First-principles data

PET-OMAD-S (machine-learned potential) predicts that Cd5SSe4 [R3m] has a lowest zone-centre optic mode frequency (negative when imaginary) of 23.50 cm⁻¹, an average κ_L at 300 K of 6.191 W/m-K, a basal-plane (⊥ c) lattice thermal conductivity at T = 300 K of 6.221 W/m-K, a phonon thermal conductivity along the c-axis at 300 K of 6.130 W/m-K and an average lattice thermal conductivity of the isotopically pure crystal at 300 K of 6.333 W/m-K. DFT (PBEsol) predicts that Ca2AuAs [R3m] has a lowest zone-centre optic mode frequency (negative when imaginary) of 67.76 cm⁻¹. DFT (PBEsol) gives CdAs2 (cadmium arsenide) [I4_122] ([001] axis strained uniaxially by -0.8%) a lowest zone-centre optic mode frequency (negative when imaginary) of 47.09 cm⁻¹. MACE-MPA-0 (machine-learned potential) gives LuNiZn4 intermetallic [P-6m2] a lowest zone-centre optic mode frequency (negative when imaginary) of 55.30 cm⁻¹. hybrid DFT (HSE06) gives Pb2BiInS5 (lead bismuth indium sulfide) [Cmc2_1] a lowest zone-centre optic mode frequency (negative when imaginary) of 16.39 cm⁻¹. DFT (PBEsol) predicts that Ni2AuCu3 [P4/mmm] has a lowest zone-centre optic mode frequency (negative when imaginary) of 99.16 cm⁻¹. DFT (r2SCAN) predicts that La2Pt4ZnAg3 [C222] has a lowest zone-centre optic mode frequency (negative when imaginary) of 41.03 cm⁻¹. DFT (PBEsol) predicts that Sr2BiSbO6 [R-3] has a lowest zone-centre optic mode frequency (negative when imaginary) of 75.74 cm⁻¹, a mean electronic dielectric constant ε_∞ of 5.133, a mean long-wavelength refractive index of 2.266 and a birefringence Δn (n_e − n_o) of -0.101.